- Al4Sb3As in P-43m, Ni on Al's site, an ordered alloy: r2SCAN+rVV10 minimum Ni–As interatomic distance in charge state -1 2.37 Å, distance of the Ni atom from the lattice site, charge -1 0.15 Å